Simulation summary

| compound | symmetry | method | result |
|---|---|---|---|
| GeO2 | I-4m2 | r²SCAN | nearest-neighbour Ge–O distance 1.74 angstrom |
| triclinic Ag₅Au₄Zn | P-1 | r²SCAN | D(EF) with spin-orbit interaction 0.27 per eV per atom |
| rhombohedral BaCa₂MgAg₄ | R-3m | r²SCAN | bulk elastic modulus 27 GPa |
| orthorhombic Ca₃Au₄Ge₄ | Immm | r²SCAN | interband ε2 at 3 eV 10; interband ε2 at 5 eV 7.8 |